Computed values

DFT (PBEsol) predicts that random vacancies on the Ta sublattice of TaN (#187) (24% of Ta sites, equivalent to 11.8 per 100 total lattice sites) (remark: a cell changed shape, which a film might not allow) has a typical dNN(Ta–Ta) of 2.82 Å, a typical nearest-neighbor distance from Ta to N of 2.06 Å and a typical dNN(N–N) of 2.66 Å. DFT (PBEsol) gives disorder due to antisite defects in TaSi2 (#180) (degree of long-range order η = 0.90, 1 for perfect order, 0 for a random alloy) a typical dNN(Ta–Ta) of 3.19 Å, a typical nearest-neighbor distance from Ta to Si of 2.60 Å and a typical dNN(Si–Si) of 2.55 Å. DFT (PBEsol) predicts that random vacancies on the Ta sublattice of Al3Ta (#139) (D0₂₂ structure, 6.2 defects per 100 lattice sites, i.e. 25% of the Ta sublattice) has a typical dNN(Ta–Ta) of 3.79 Å, a typical nearest-neighbor distance from Ta to Al of 2.70 Å and a typical dNN(Al–Al) of 2.68 Å.